With DFT-HSE06, we obtain for the complex formed by phosphorus incorporated on the silicon sublattice and an interstitial hydrogen atom in Si2N2O [Cmc21] (charge +1, spin 1/2, about C1 symmetry, nucleus: N with 3 Si at 1.71 to 1.74 Å, 2.54 Å from the atom with the most spin) (remark: this charge is never the stable one) a ¹⁴N HFC principal value Aii (lowest in magnitude) of 4.29 MHz, a ¹⁴N A-tensor eigenvalue of intermediate magnitude of 4.30 MHz, a ¹⁴N hyperfine A-tensor eigenvalue with the largest absolute value of 10.2 MHz and a core polarisation term of the ¹⁴N isotropic HFCC of -1.68 MHz.